Simulation summary

r2SCAN predicts that Mn5Si3-type Zr5Si3 (P63/mcm) (anion: Si) has an energy change on hydrolysis to give SiH4 of -1.77 eV per H₂O.